Calculated properties

| compound | system | functional | remark | quadrupole interaction constant C_Q of the ⁷¹Ga nucleus [MHz] | asymmetry parameter η of the electric field gradient tensor |
|---|---|---|---|---|---|
| amorphous InGaZnO4 | Ga atom (with a share of the trapped electrons; neighbours O at 1.90, 1.91, 1.92 and 2.32 Å; nearest metal Ga at 2.71 Å; 1.67 Å from the defect) at an O vacancy (charge 0; the missing O was bonded to 1 In, 2 Ga and 1 Zn; nearest metals Ga at 1.5 Å, Ga at 1.7 Å, Zn at 2.2 Å, In at 2.4 Å and Ga at 3.5 Å) | LAK on r2SCAN geometries | such values missed their lab check; a learned potential made the glass; the sign means little, as η is near 1 | 7.6 | 0.95 |